Computed values

- Y4ZnAl3 (Imm2): r²SCAN electrons per atom (filled shells, Y 4d) 2.0, band centre from the Fermi level (filled shells, Y 4d) -1.38 eV, electrons per atom (filled shells, Zn 3d) 9.9, band centre from the Fermi level (filled shells, Zn 3d) -7.07 eV, electrons per atom (filled shells, Al 3p) 2.6, band centre from the Fermi level (filled shells, Al 3p) -1.72 eV